Computed values

## reaction chd* → cyclo[CH2CHCHCHCHCH]* + H* on Mo(110) precovered with 2.3 (Cp) per nm², 1.75 nm² cell, chd: 1,3-cyclohexadiene
harmonic transition-state theory on rev-vdW-DF2 results
remark: this method missed its lab check on clean surfaces' barriers; any barrier to entering the layer is left out; may be too fast, as any rise to the separated fragments isn't counted
log10(sr) at 300 °C, with sr the reactive sticking coefficient without blocking by the layer: 0.0

## dissociation of adsorbed SiH3CH3 into adsorbed CH3 and SiH3 on Si-terminated TaSi2(10-12) with 15.7 preadsorbed F atoms per nm², slab cell with a surface area of 1.53 nm²
harmonic transition-state theory on RPBE//rev-vdW-DF2 results
remark: the layer has a lower arrangement that the search missed; the barrier may be too high, as the path starts above the reactants' lowest state; the surface itself rearranges; counts from the reactant's rearranged layer; the top may be too high, as its layer is in a higher form than the reactant's; the search may have missed a lower arrangement of the layer; may include a further rebuilding of the surface
log10(sr) at 300 °C, with sr the reactive sticking coefficient without blocking by the layer: -27.9

## dissociation of adsorbed Rh(CH2CHCH2)3 into adsorbed Rh(CH2CHCH2)2(CH2CHCH) and H on CO-precovered Rh(211) (7.3 CO per nm²), slab cell with a surface area of 1.78 nm²
harmonic transition-state theory on RPBE//rev-vdW-DF2 results
remark: the barrier may be too high, as the path starts above the reactants' lowest state; any barrier to entering the layer is left out; may be too fast, as any rise to the separated fragments isn't counted
log10(sr) at 300 °C, with sr the reactive sticking coefficient without blocking by the layer: -31.9

## elementary step (CH3)2NNH2* ⟶ CH3N(CH2)NH2* + H* on a Ru(0001) surface precovered with 1,5-cyclooctadiene at 1.3 nm⁻², 1.59 nm² cell, cod: 1,5-cyclooctadiene
harmonic transition-state theory on rev-vdW-DF2 results
remark: this method missed its lab check on clean surfaces' barriers; any barrier to entering the layer is left out; may be too fast, as any rise to the separated fragments isn't counted
log10(sr) at 300 °C, with sr the reactive sticking coefficient without blocking by the layer: 0.0

## reaction Al(N(CH3)2)3* → Al(N(CH3)2)2* + N(CH3)2* on Al/Ni-terminated NiAl(110) precovered with 2.4 Me-amd per nm², 1.64 nm² cell, Me-amd: N,N'-dimethylacetamidinate
harmonic transition-state theory on RPBE//rev-vdW-DF2 results
remark: the saddle has no imaginary mode on a rigid slab; any barrier to entering the layer is left out; may be too fast, as any rise to the separated fragments isn't counted
log10(sr) at 300 °C, with sr the reactive sticking coefficient without blocking by the layer: -40.6

## SiCl4* → SiCl3* + Cl* on Si-terminated C54-TiSi2(111) with preadsorbed C6H6 at 1.7 nm⁻², slab cell with a surface area of 1.82 nm²
harmonic transition-state theory on RPBE//rev-vdW-DF2 results
remark: may be too fast, as any rise to the separated fragments isn't counted
log10(sr) at 300 °C, with sr the reactive sticking coefficient without blocking by the layer: -12.6

## the reaction AlCl3* → AlCl2* + Cl* on Al-terminated Al3Ti(110) precovered with 6.4 I per nm², 1.4 nm² cell
harmonic transition-state theory on RPBE//rev-vdW-DF2 results
remark: the layer has a lower arrangement that the search missed; the saddle has no imaginary mode on a rigid slab; getting through the layer probably has a higher barrier; the saddle is mainly another motion than the bond's breaking; may be too fast, as any rise to the separated fragments isn't counted
log10(sr) at 300 °C, with sr the reactive sticking coefficient without blocking by the layer: -26.3

## the reaction SiH3Cl* → SiH3* + Cl* on Si-terminated tetragonal MoSi2(112) precovered with 3.6 (Cp) per nm², 1.65 nm² cell
harmonic transition-state theory on RPBE//rev-vdW-DF2 results
remark: the barrier may be too high, as the path starts above the reactants' lowest state; the layer rearranges into a higher form than its reference, and a lower one may exist; the search may have missed a lower arrangement of the layer
log10(sr) at 300 °C, with sr the reactive sticking coefficient without blocking by the layer: -22.6

## elementary step SiH3N(CH3)2* → SiH2N(CH3)2* + H* on the Si termination of NbSi2(10-12) at 6.5 nm⁻² Br precoverage, slab cell with a surface area of 1.53 nm²
harmonic transition-state theory on RPBE//rev-vdW-DF2 results
remark: the surface itself rearranges; the layer rearranges into a higher form than its reference, and a lower one may exist; getting through the layer probably has a higher barrier; may be too fast, as any rise to the separated fragments isn't counted
log10(sr) at 300 °C, with sr the reactive sticking coefficient without blocking by the layer: -23.3

## dissociation of adsorbed CH3OH into adsorbed CH2OH and H on PF3-precovered Ir(111) (2.9 PF3 per nm²), slab cell with a surface area of 1.03 nm²
harmonic transition-state theory on rev-vdW-DF2 results
remark: this method missed its lab check on clean surfaces' barriers; any barrier to entering the layer is left out
log10(sr) at 300 °C, with sr the reactive sticking coefficient without blocking by the layer: -2.8

## the reaction Al(CH3)2Cl* → Al(CH3)Cl* + CH3* on Al/Rh-terminated RhAl(110) precovered with 3.0 PF3 per nm², 1.01 nm² cell
harmonic transition-state theory on RPBE//rev-vdW-DF2 results
remark: may be too fast, as any rise to the separated fragments isn't counted
log10(sr) at 300 °C, with sr the reactive sticking coefficient without blocking by the layer: -9.3

## the reaction Si3H8* → SiH3SiHSiH3* + H* on Ru/Si-terminated CsCl-type RuSi(110) precovered with 6.2 CO per nm², 0.97 nm² cell
harmonic transition-state theory on r2SCAN+rVV10//rev-vdW-DF2 results
remark: the same calculation in rev-vdW-DF2 missed its lab check on clean surfaces' barriers; the barrier may be too high, as the path starts above the reactants' lowest state
log10(sr) at 300 °C, with sr the reactive sticking coefficient without blocking by the layer: -0.6